Computed values

We ran DFT (r2SCAN) on antiperovskite Ca₃PbO (#221) and found that its net spin moment is 0.00 Bohr magnetons per atom.

We ran DFT (r2SCAN) on orthorhombic TiSn₃O₈ (#65) and found that its net spin moment is 0.00 Bohr magnetons per atom.

We ran DFT (r2SCAN) on cubic Li₂Pt₃P (#212) and found that its net spin moment is 0.00 Bohr magnetons per atom.

When CuAu-ordered CuGaS2 (P-4m2) is calculated with r2SCAN+rVV10, the net spin moment is 0.00 Bohr magnetons per atom.

When monoclinic Mo₃OS₅ (#8) is calculated with DFT (r2SCAN), the net spin moment is 0.00 Bohr magnetons per atom.

We ran rev-vdW-DF2 on rhombohedral SiTe (silicon monotelluride) (#160) and found that its net spin moment is 0.00 Bohr magnetons per atom.

We ran DFT (r2SCAN) on triclinic ZnIn₁₄TcO₂₄ (#2) (remark: the magnetic order is undecided) and found that its net spin moment is 0.07 Bohr magnetons per atom.

We ran DFT (r2SCAN) on trigonal Sc₆Ti₃C₇ (#162) (remark: the magnetic order is undecided) and found that its net spin moment is 0.13 Bohr magnetons per atom.

We ran HSE06+D3 on NaMo2O4F5 (Ama2) and found that its net spin moment is 0.00 Bohr magnetons per atom.

When rhombohedral Sr₃Cd₂As₂Se₂ (#166) is calculated with r2SCANh, the net spin moment is 0.00 Bohr magnetons per atom.

When orthorhombic ScCoSi₂ (#63) is calculated with DFT (r2SCAN), the net spin moment is 0.00 Bohr magnetons per atom.

When tetragonal BaLaTh₂Sb₃Te (#123) is calculated with DFT (r2SCAN), the net spin moment is 0.00 Bohr magnetons per atom.

We ran DFT (r2SCAN) on orthorhombic AlGe₂AsO₈ (#65) and found that its net spin moment is 0.00 Bohr magnetons per atom.

We ran DFT (PBEsol) on Si5O4N4 (Pmc21) and found that its net spin moment is 0.00 Bohr magnetons per atom.

When tetragonal MgSO₄ (anhydrous magnesium sulfate) (#141) is calculated with DFT (r2SCAN), the net spin moment is 0.00 Bohr magnetons per atom.

When tetragonal Pr₈BiV₄O₂₀(AsO₄)₃ (#121) is calculated with DFT (r2SCAN) (remark: 4f moments left out), the net spin moment is 0.00 Bohr magnetons per atom.

We ran r2SCAN+rVV10 on orthorhombic Cs₂CuInBi₂ (#72) and found that its net spin moment is 0.00 Bohr magnetons per atom.

We ran DFT (r2SCAN) on cubic V₆RhAl (#200) and found that its net spin moment is 0.00 Bohr magnetons per atom.

We ran DFT (r2SCAN) on triclinic Hf₁₅WO₃₂ (#1) (remark: the magnetic order is undecided) and found that its net spin moment is 0.04 Bohr magnetons per atom.

When monoclinic In₃Te₂Se (#12) is calculated with DFT (r2SCAN), the net spin moment is 0.00 Bohr magnetons per atom.

We ran r2SCAN+rVV10 on trigonal Zr₂InPbC (#164) and found that its net spin moment is 0.00 Bohr magnetons per atom.

When trigonal TcRu₃O (#164) is calculated with DFT (r2SCAN), the net spin moment is 0.00 Bohr magnetons per atom.

When tetragonal Sc₄Ir₃Cd₂ (#139) is calculated with DFT (r2SCAN), the net spin moment is 0.00 Bohr magnetons per atom.

We ran DFT (r2SCAN) on monoclinic Li₄Sr₃Si₂N₆ (#8) and found that its net spin moment is 0.00 Bohr magnetons per atom.